- As dangling bond (backed by three Ga) with added OH near the interface of HfO2 on GaAs(110), lower GaAs (110) face against HfO2, interface 2, 1.1 Å into GaAs: r2SCAN meta-GGA (remark: one site in one model; the site was built around H, so may be tight; a lower structure may be missing; the passivant doesn't stay bonded at the defect; the defect moves or rebonds away from this site; its depth differs with its charge; not checked against measurements) ΔE_pass vs. O2 and H2 molecules, Fermi level at the GaAs midgap (exothermic < 0) -3.69 eV, reaction energy of passivation by H2O with 1/2 H2 released (negative if exothermic), EF at mid-gap of GaAs -1.20 eV
- Si dangling bond (backed by two Si and one Ge) with added OH near the interface of SiO2 on Si0.5Ge0.5(001) strained to Si, within Si0.5Ge0.5, 0.8 Å from interface no. 2: r2SCAN meta-GGA (remark: one site in one model; the site was built around H, so may be tight; a lower structure may be missing; its depth differs with its charge; not checked against measurements) ΔE_pass vs. O2 and H2 molecules, Fermi level at the Si0.5Ge0.5 midgap (exothermic < 0) -4.10 eV, reaction energy of passivation by H2O with 1/2 H2 released (negative if exothermic), EF at mid-gap of Si0.5Ge0.5 -1.61 eV
- Ge_2O≡Ge• dangling bond with added OH, near the GeO2/Ge(001) interface, 0.8 Å deep in Ge, measured from interface 1: r2SCAN meta-GGA (remark: one site in one model; the site was built around H, so may be tight; a lower structure may be missing; the passivant also bonds to other atoms; its depth differs with its charge; not checked against measurements) ΔE_pass vs. O2 and H2 molecules, Fermi level at the Ge midgap (exothermic < 0) -3.34 eV, defect passivation energy with H2O as the reactant and 1/2 H2 as the byproduct (Fermi energy at the center of the germanium bandgap, negative if exothermic) -0.86 eV
- Si dangling bond (backed by two Si and one O) with added OH near the interface of SiO2 on Si0.75Ge0.25(001) strained to Si, within Si0.75Ge0.25, 0.8 Å from interface no. 2: HSE06 hybrid DFT (remark: one site in one model; the site was built around H, so may be tight; a lower structure may be missing; not checked against measurements) ΔE_pass vs. O2 and H2 molecules, Fermi level at the Si0.75Ge0.25 midgap (exothermic < 0) -4.00 eV, reaction energy of passivation by H2O with 1/2 H2 released (negative if exothermic), EF at mid-gap of Si0.75Ge0.25 -1.38 eV